Simulation summary

According to RPBE on rescaled r²SCAN geometries, the B-Cl pair (interstitial B and Cl on Cu's site) in Cu (Fm-3m) (108-site supercell) (remark: not checked against measurements; the lone B has another site of nearly the same energy) has an E_bind for the most energetically favourable geometry found (positive if bound) of 0.129 eV.